Simulation summary

Within PBE, a two-dimensional structure of InSb₃Se₂STe₃ is found to have a computed energy gap of 0.62 eV. A two-dimensional structure of alpha-mercury diiodide (1 ML) was studied in HSE06@PBE, where its computed energy gap equals 2.86 eV. As measured, bulk HgI2 (red, P42/nmc) has a band gap of 2.14 eV (polycrystal, 298 K, reflection).